formula; system; functional; remark; log10 of the uptake rate on TiN(100) over that on Si3N4 (150 °C); log10 of the uptake rate on TiN(100) over that on Si3N4 (250 °C)
bare TiN(100) versus amorphous Si3N4 with 4.3 NH2 and 4.3 NH per nm²; initial uptake of bis(N,N'-diisopropylacetamidinato)cobalt with no inhibitor, precursor at 10 Pa; transition-state theory on rev-vdW-DF2//r2SCAN+rVV10 (no better than guessing on published processes); "this method missed its lab check on sticking probabilities; first steps on ideal surfaces, not a film's selectivity; one patch of a glass that a learned potential made; the slab has a lower form; this approach missed its lab check on selectivity; uptake on Si3N4 may be too high; uptake on TiN(100) may be too high"; 2.4; 3.4